Simulation summary

PET-MAD-S 1.6 (machine-learned potential) gives HfNb3N4 (space group P-6m2) a bulk modulus of 248 GPa.